At the HSE06 hybrid DFT level, Ca on Al's site next to Mg on Al's site in wurtzite AlN [P63mc] (charge 0, spin 1, about Cs symmetry, nucleus: Ca with 4 N at 2.18 to 2.25 Å, part of the defect, 2.22 Å from the atom with the most spin) (remark: the ground state is unsure) shows a ⁴³Ca nuclear quadrupole coupling constant of 3.85 MHz, an asymmetry parameter η of 0.64, a N↑ − N↓ in the atom's Voronoi cell of 0.095 electrons, a Ns↑ − Ns↓ in the atom's PAW sphere of 0.017 electrons, a l = 1 component of the spin population in the atom's PAW sphere of 0.022 electrons and a d-orbital spin population in the atom's PAW sphere of 0.063 electrons.
According to r2SCAN on HSE06 geometries, a nearest-neighbor Ca_Al–Cuᵢ pair in alpha-Al₂O₃ [R3̄c] (charge +1, spin 1/2, about C1 symmetry, nucleus: Ca with 6 O at 2.06 to 2.31 Å, part of the defect, 3.86 Å from the atom with the most spin) has a ⁴³Ca nuclear quadrupole coupling constant of -4.14 MHz and a N↑ − N↓ in the atom's Voronoi cell of 0.002 electrons.
At the HSE06 hybrid DFT level, Ca on Ga's site next to Mg on Ga's site in wurtzite GaN [P63mc] (charge 0, spin 1, about C1 symmetry, nucleus: Ca with 4 N at 2.19 to 2.27 Å, part of the defect, 2.23 Å from the atom with the most spin) shows a ⁴³Ca nuclear quadrupole coupling constant of -3.35 MHz, an asymmetry parameter η of 0.71, a N↑ − N↓ in the atom's Voronoi cell of 0.089 electrons, a Ns↑ − Ns↓ in the atom's PAW sphere of 0.016 electrons, a l = 1 component of the spin population in the atom's PAW sphere of 0.020 electrons and a d-orbital spin population in the atom's PAW sphere of 0.059 electrons.
According to r2SCAN on HSE06 geometries, a nearest-neighbor Ca_Ga–Sn_Ga pair in monoclinic Ga₂O₃ (charge +1, spin 1/2, on the Ga site with 6 O at a mean 2.00 Å and the Ga site with 6 O at a mean 2.00 Å, about C1 symmetry, nucleus: Ca with 6 O at 2.12 to 2.32 Å, part of the defect, 2.3 Å from the atom with the most spin) has a ⁴³Ca nuclear quadrupole coupling constant of -3.87 MHz and a N↑ − N↓ in the atom's Voronoi cell of -0.002 electrons.
At the r2SCAN on HSE06 geometries level, a nearest-neighbor Ca_Y–Ge_Y pair in bixbyite Y₂O₃ (charge +2, spin 1, on the Y site with 6 O at a mean 2.28 Å and the Y site with 6 O at a mean 2.28 Å, about C1 symmetry, nucleus: Ca with 6 O at 2.30 to 2.68 Å, part of the defect, 2.38 Å from the atom with the most spin) shows a ⁴³Ca nuclear quadrupole coupling constant of -4.53 MHz and a N↑ − N↓ in the atom's Voronoi cell of -0.004 electrons.